Within GFN1-xTB (tight binding), C5 Si3 (P-43m, no. 215) is found to have an enthalpy of mixing ΔH<sub>mix</sub> with respect to pure Fd-3m silicon and Fd-3m carbon of 367.9 meV per atom.